DFT results

Compound	Space group	Case	Method	Remark	Result
NiSi2	Fm-3m	+2% uniaxial strain along [111], other dimensions held	PET-OMAD-S (machine-learned potential)	without LO-TO splitting	ω<sub>max</sub>(Γ) 310 1/cm
Mn<sub>3</sub>Ag<sub>2</sub>GaO<sub>8</sub>	P2/c, #13	-	r2SCAN	-	net magnetization 0.71 μB/atom
CuPt-ordered In2PAs	R3m	-	PBE	-	elastic constant C<sub>44</sub> 24.33 GPa; Poisson's ratio ν<sub>H</sub> in the Hill approximation 0.281; Vickers hardness H<sub>V</sub> from an empirical formula 4.128 GPa; aggregate compressional wave velocity V<sub>P</sub> 4.268 km s⁻¹; S-wave velocity of the polycrystalline material 2.355 km s⁻¹; elastic Debye temperature θ<sub>D</sub> 256.5 K
NbSSe	P63mc	-	LDA	-	density of states within about 0.2 eV of the Fermi energy 0.896 states/eV per atom